Simulation summary

clean C54 TiSi<sub>2</sub>(001) surface, surface Ti atom (bonded to 8 Si, and to Cl of the adsorbate; 0.1 Å above the adsorbate-free surface's top heavy atom) beside reacted MoO2Cl2 (split into ClMoO2 (on Si and Ti) and Cl (on Ti)), adsorption density 0.64 nm⁻² / r2SCAN ΔSCF on r2SCAN+rVV10 geometries (remark: its lab check passed, but had no case like this; the thin slab distorts; the surface is metastable, as it has a lower form; other products may be lower) / Ti 2p3/2 chemical shift referenced to the substrate's own Ti 2p3/2 line 0.95 eV / Ti 2p3/2 XPS shift due to initial-state effects, measured from the substrate's own peak 1.20 eV / ΔBE_final(Ti 2p3/2) vs. substrate peak -0.25 eV
bare, unpassivated (100) TiN, surface Ti atom (bonded to 5 N, and to 2 C of the adsorbate; 0.3 Å above the adsorbate-free surface's top heavy atom) beside intact adsorbed tricarbonyl(2,3-dimethylbutadiene)ruthenium, adsorption density 0.86 nm⁻² / RPBE ΔSCF on r2SCAN+rVV10 geometries (remark: its lab check passed, but had no case like this) / Ti 2p3/2 chemical shift referenced to the substrate's own Ti 2p3/2 line 0.12 eV
hydroxylated anatase TiO2(001), with 4.7 terminal OH per nm², surface Ti atom (bonded to 4 O, and to S of the adsorbate; 1.5 Å below the adsorbate-free surface's top heavy atom) beside the adsorbed product of the step OH* + EtSH → SEt* + H2O, coverage 0.78 per nm² / PBEsol ΔSCF on r2SCAN+rVV10 geometries (remark: its lab check passed, but had no case like this; the real surface's full reconstruction is left out; the product may have lower forms; less sure for a transition metal in a compound) / Ti 2p3/2 chemical shift referenced to the substrate's own Ti 2p3/2 line -0.63 eV
α-cristobalite SiO<sub>2</sub>(101) with 4.9 Q³ silanols/nm², Ti atom (bonded to 4 Br, and to O of the surface) of intact adsorbed TiBr4, adsorption density 0.61 nm⁻² / PBEsol ΔSCF on r2SCAN+rVV10 geometries (remark: not checked against measurements; less sure for a transition metal in a compound) / ΔE<sub>B</sub>(Ti 2p3/2) relative to Ti bound to 4 Br in TiBr<sub>4</sub>(g) -0.65 eV